formula, system, method, remark, Bader charge on the reacting Ru atom in the transition state [e], Bader charge on the reacting C atom in the transition state [e], Bader charge on the reacting H atom in the transition state [e]
clean (0001) facet of Ru, "reaction Hf(MeCp)2Me(OMe) → C14H19HfO* + H* (by C-H scission; Hf(MeCp)2Me(OMe) = methoxo(methyl)bis(methylcyclopentadienyl)hafnium) at a full inhibitor layer of ethanol (bound by EtOH → C2H5O* + ½ H2; 5.7 per nm²), less one molecule per cell,, 1.57 nm² of surface per supercell", r²SCAN+rVV10, "an unconfirmed saddle; the inhibitors move aside, over an unknown barrier", 0.10, -0.15, -0.05